DFT results

- Sc6Si2BC (space group C2/m): r²SCAN average nearest-neighbor distance at the 2-coordinate Sc site 2.344 Å